At the PET-MAD-S 1.6 (machine-learned potential) level, neutral V(Se) in ordered CdS0.5Se0.5 (R-3m) (28-atom simulation cell, with respect to the elemental phases) shows a formation energy of 1.84 eV.
According to LDA, a neutral H interstitial in InAlN2 (Pmn21) (32-atom cell, from the pure elements) (remark: doubtful: it includes the strain energy of another functional's geometry) has a formation energy of 1.16 eV.
At the MACE-MPA-0 (machine-learned potential) level, a neutral W-on-Hf antisite (site 2 of 2) in Hf3W3C5 (Cm) (33-atom cell, from the pure elements) shows a formation energy of 2.23 eV.
According to MACE-MPA-0 (machine-learned potential), neutral Zr(Hf) in HfZr3CN3 (R3m) (32-atom simulation cell, with respect to the elemental phases) has a formation energy of 0.18 eV.
According to PET-OMat-S (machine-learned potential), neutral Pt(i) in PtNiSi2 (Pmc2_1) (32-atom simulation cell, with respect to the elemental phases) has a formation energy of 0.38 eV.
At the GGA-PBEsol level, neutral Cd(As) in chalcopyrite CdSnAs2 (I-42d) (32-atom simulation cell, with respect to the elemental phases) (remark: doubtful) shows a formation energy of 1.12 eV.
According to LDA, neutral V(Ga) (next to 4 P) in ordered GaAs0.5P0.5 (P-4m2) (32-atom simulation cell, with respect to the elemental phases) has a formation energy of 3.99 eV.
At the optB88-vdW level, neutral Mg(Ge) in ordered MgGe0.5Si0.5O3 (R3) (40-atom simulation cell, with respect to the elemental phases) (remark: doubtful: it includes the strain energy of another functional's geometry) shows a formation energy of 1.92 eV.
At the SevenNet-l3i5 (machine-learned potential) level, neutral Y(Cu) in YAuCu4 (F-43m) (24-atom simulation cell, with respect to the elemental phases) shows a formation energy of 1.37 eV.
At the SevenNet-0 (machine-learned potential) level, neutral V(F) (site 1 of 3) in ordered Rb0.5K0.5MgF3 (P4/mmm) (30-atom simulation cell, with respect to the elemental phases) shows a formation energy of 5.28 eV.
According to MACE-MPA-0 (machine-learned potential), a neutral N vacancy in HfN (I4/mmm) (under +0.75% of biaxial strain in the (001) plane, 32-atom cell, N-rich) has a formation energy of 3.15 eV.
According to revPBE+D3(BJ), neutral Cu(i) in Ga2NAs (R3m) (28-atom simulation cell, with respect to the elemental phases) (remark: doubtful: it includes the strain energy of another functional's geometry) has a formation energy of 1.23 eV.
At the SevenNet-l3i5+D3(BJ) (machine-learned potential) level, neutral V(Al) (next to 3 As and 1 P) in Al3PAs2 (Imm2) (54-atom simulation cell, with respect to the elemental phases) shows a formation energy of 2.41 eV.
At the r2SCAN+D3(BJ) level, neutral V(Se) in TiSnS3Se (P3m1) (24-atom simulation cell, with respect to the elemental phases) shows a formation energy of 1.51 eV.
According to SCAN, neutral V(Ba) in ordered Ba0.5Sr0.5AlAs (Pm) (24-atom simulation cell, with respect to the elemental phases) (remark: doubtful: it includes the strain energy of another functional's geometry) has a formation energy of 2.58 eV.
At the MACE-MPA-0 (machine-learned potential) level, neutral V(In) (site 1 of 3) in ordered In1.5Ga0.5O3 (R3) (40-atom simulation cell, with respect to the elemental phases) shows a formation energy of 7.12 eV.